Calculated properties

[r²SCAN] Nb7IrGa24(112) (space group P4/mmm): specific surface energy = 1.21 J m⁻²
[r²SCAN] Mo2Fe3Si(11-20) (space group P6_3/mmc): r2SCAN-calculated energy of nondissociative adsorption of NH3 = -1.00 eV
[r²SCAN] RuCu48Sn15 (space group Fmm2): calculated bandgap = 0.00 eV
[r²SCAN] Fe5Ni4 (space group I4/mmm): elongation of the Wulff polyhedron = 1.04, flatness of the equilibrium crystal shape = 1, proportion of the equilibrium particle surface occupied by the dominant facet type = 45 %, ⟨γ⟩_Wulff = 2.365 J m⁻², 5 nm particle formation energy = 0.157 eV atom⁻¹, Wulff crystal sphericity = 0.96
[GGA-PBEsol] W2B(112) (space group I4/mcm): workfunction = 4.33 eV
[r2SCAN+U+rVV10] double perovskite Lu2NiMnO6: mean atomic volume = 10.4 A^3/atom
[r²SCAN] Zr2Co12P7 (space group P-6): largest local moment = 1.26 μ_B, magnetic polarization J = 0.36 T, magnitude of the spin polarisation of the Fermi-level density of states = 32 %, magnetic energy difference ΔE = E_other − E_FM (lowest-energy other order) = 29 meV per magnetic atom
[r²SCAN] NaSrSb (space group Pnma): mean atomic volume = 32.0 A^3/atom